Calculated properties

When the (20$\bar{1}$) facet of calcium gallogermanate (Ca$_{3}$Ga$_{2}$Ge$_{4}$O$_{14}$) (space group C2, monoclinic) is calculated with r²SCAN, the γ$_{surf}$ is 1.11 J/m^2.
When a CdAl$_{4}$As$_{4}$Se(11$\bar{2}$6) slab (space group R3m, rhombohedral) is calculated with r2SCAN+rVV10, the γ$_{surf}$ is 0.99 J/m^2.
We ran r²SCAN on a SrNi$_{5}$P$_{2}$(103) slab (space group Immm, orthorhombic) and found that its γ$_{surf}$ is 1.22 J/m^2.
When a L12 TiPt$_{3}$(211) slab (space group Pm$\bar{3}$m, cubic) is calculated with r²SCAN, the γ$_{surf}$ is 2.24 J/m^2.
When a SrAl$_{12}$(211) slab (space group I4/mmm, tetragonal) is calculated with r²SCAN, the γ$_{surf}$ is 0.88 J/m^2.
When the (100) surface of In2HfS3 (space group P21/m) is calculated with r²SCAN, the γ$_{surf}$ is 0.11 J/m^2.
We ran r²SCAN on the (102) facet of zirconium diarsenide (ZrAs$_{2}$) (space group Pnma, orthorhombic) and found that its γ$_{surf}$ is 1.07 J/m^2.
We ran r²SCAN on CaZrAu2Ga2(10-12) (space group P-6m2, hexagonal) and found that its γ$_{surf}$ is 1.24 J/m^2.
When a Pd$_{4}$Cu(103) slab (space group I4/mmm, tetragonal) is calculated with r²SCAN, the γ$_{surf}$ is 1.69 J/m^2.
We ran r²SCAN on a Ca$_{3}$LaMn$_{2}$O$_{8}$(010) slab (space group Amm2, orthorhombic) and found that its γ$_{surf}$ is 1.03 J/m^2.
We ran r2SCAN+rVV10 on a SrGa$_{5}$(11$\bar{2}$1) slab (space group P6/mmm, hexagonal) and found that its γ$_{surf}$ is 0.69 J/m^2.
We ran r²SCAN on a Cu$_{2}$Au$_{5}$Al(010) slab (space group Pbam, orthorhombic) and found that its γ$_{surf}$ is 1.14 J/m^2.